First-principles data

HSEsol gives LiV2O5 (Pmmn) a computed E_g of 0.91 eV.